Simulation summary

## polar Pca2_1 Hf0.5Zr0.5O2(001) slab between two RuAl(110) electrodes held at the same potential, 8 cation planes thick, ordered alloy, CsCl-type RuAl strained to fit the film, abrupt single-domain model, polarization counted from cubic fluorite, with 1 O added for each outermost cation at its top interface, polarized away from the top interface, at the interface that the polarization points away from
r2SCAN+rVV10 results
remark: not checked against measurements; an electrode reconstructed
2D density of Hf(film)···Ru(electrode) close contacts: 2.5 per nm²
minimum d(Hf–Ru) across the interface (film Hf, electrode Ru): 3.02 Å
mean separation of film Hf and electrode Ru atoms in contact across the interface: 3.15 Å
2D density of Zr(film)···Ru(electrode) close contacts: 5.0 per nm²
minimum d(Zr–Ru) across the interface (film Zr, electrode Ru): 3.32 Å
mean separation of film Zr and electrode Ru atoms in contact across the interface: 3.47 Å